Calculated properties

B3LYP predicts that Cs2AgCoCl6 (P-3m1) (on the lattice of Rb2AgCoCl6) has a calculated smallest direct gap of 2.809 eV. PBE0 predicts that AlBiO3 (C2/m) has a calculated smallest direct gap of 4.712 eV and a median energy of the optical transitions of 8.612 eV.